Calculated properties

Ta₂MnFe (110) surface (Fm3̄m, cubic), 6.4 Å thin film / PBEsol / electronic DOS in a window of about ±0.2 eV centered on the Fermi energy 1.033 states/eV per atom / spin polarization around the Fermi energy -24.23 % / largest on-site spin moment 0.748 μ_B
Sc₄RhPd₂In (R3̄m, rhombohedral), Li incorporated on the Pd sublattice (LiPd), substitution level 1/8 / HSE06 / electronic DOS in a window of about ±0.4 eV centered on the Fermi energy 0.452 states/eV per atom
CaTiO3 (Imma), neutral Ti vacancy, 40-atom cell, from the pure elements / SevenNet-0+D3(BJ) (machine-learned potential) / defect formation enthalpy ΔH_f 14.64 eV
Hf2TiGeO8 (Pmmm), neutral Hf vacancy (site 1 of 2), 36-atom cell, from the pure elements / MACE-MPA-0 (machine-learned potential) / defect formation enthalpy ΔH_f 14.99 eV
Mo₂SSe₂Te (P6̄m2, hexagonal), P incorporated on the S sublattice (PS), 25% P doping / CAM-B3LYP (remark: doubtful: a missing or small moment may come from starting with too little spin, or none) / computed energy of the lowest unoccupied state relative to the highest occupied state 0.000 eV / net magnetic moment of the simulation cell (spin only) 0.000 μ_B / largest on-site spin moment 0.000 μ_B
TiMoN (100) surface (P4/nmm, tetragonal), 6.1 Å thin film / MS1 / electronic DOS in a window of about ±0.2 eV centered on the Fermi energy 0.888 states/eV per atom
HfTi₂SiO₈ (Imm2, orthorhombic) / TM / computed band gap E_g 1.86 eV
TaNb3N4 (Amm2), neutral Ta-on-Nb antisite (site 2 of 3), 24-atom cell / vdW-DF-cx / computed energy of the lowest unoccupied state relative to the highest occupied state 0.000 eV
YMoN₃ (C2/c, monoclinic) / WC (remark: doubtful: it includes the strain energy of another functional's geometry) / formation energy from the elements -1.02 eV per atom
BaMgAg (Pnma, orthorhombic) / PBEsol / B_0 29 GPa
Hf₃SiN (Cmcm, orthorhombic) / PBEsol (remark: without LO-TO splitting) / maximum zone-center phonon frequency (no LO-TO splitting) 594 cm-1
Sr₃HfFeRuO₉ (P3m1, trigonal) / SCAN+rVV10 (remark: doubtful: it includes the strain energy of another functional's geometry) / formation energy from the elements -2.76 eV per atom